First-principles data

With EAM (force field), we obtain for Fe7Ni (I4/mmm) a bulk modulus K of 165 GPa.